Computed values

WIr2 in No. 62, 193Ir Mössbauer spectrum / r²SCAN / mean isomer shift against Ir metal 0.54 mm/s
La2Ir3AuSi4 in No. 115, 193Ir Mössbauer spectrum / r²SCAN / mean isomer shift against Ir metal 0.70 mm/s
La8RhIr5 in No. 82, 193Ir Mössbauer spectrum / r²SCAN / mean isomer shift against Ir metal 2.93 mm/s
Ca2Ir4PtB4 in Fmmm, 193Ir Mössbauer spectrum / r²SCAN / mean isomer shift against Ir metal 0.19 mm/s
La2Ir4CuAs3 in P-4m2, 193Ir Mössbauer spectrum / r²SCAN / mean isomer shift against Ir metal -0.41 mm/s
Ir3ZnB2 in No. 51, 193Ir Mössbauer spectrum / r²SCAN / mean isomer shift against Ir metal -0.68 mm/s
La7Ir5In6Ge3 in P-6, 193Ir Mössbauer spectrum / r²SCAN / mean isomer shift against Ir metal 0.75 mm/s
Ir7Zn in No. 225, 193Ir Mössbauer spectrum / r²SCAN / mean isomer shift against Ir metal 0.06 mm/s